Computed values

monoclinic Sc6Se2Te7 (C2/m, #12) by r²SCAN+D3(BJ) (remark: doubtful) -> electron effective mass 0.54 m_e
monoclinic ordered Ga0.5Al0.5Sb (Cm, #8), [001] axis strained uniaxially by +0.8% by DFT (LDA) (remark: doubtful: the gap is so narrow that the bands may be inverted) -> electron effective mass 0.07 m_e